First-principles data

Calculations on an Y interstitial (Yᵢ) in elemental silicon-I (charge +1, spin 1, about C3v symmetry, nucleus: Si with 4 Si at 2.31 to 2.55 Å and 1 Y at 2.57 Å, 2.57 Å from the atom with the most spin, mean of 3 alike) with HSE06 (remark: the ground state is unsure) yield a net spin on the atom (in its Voronoi cell) of 0.048 electrons, a net s spin on the atom (in its PAW sphere) of 0.008 electrons, a net p spin on the atom (in its PAW sphere) of -0.003 electrons and a net d spin on the atom (in its PAW sphere) of 0.009 electrons.
Calculations on an oxygen divacancy (VO–VO) in hafnium(IV) oxide [Pca2₁] (charge -1, spin 1/2, on the O site with 4 Hf at a mean 2.18 Å and the O site with 4 Hf at a mean 2.18 Å, about C1 symmetry, nucleus: Hf with 6 O at 2.09 to 2.33 Å, 3.39 Å from the atom with the most spin) with r2SCAN on HSE06 geometries (remark: this charge is never the stable one; the electron may be partly the host's own) yield a net spin on the atom (in its Voronoi cell) of 0.088 electrons.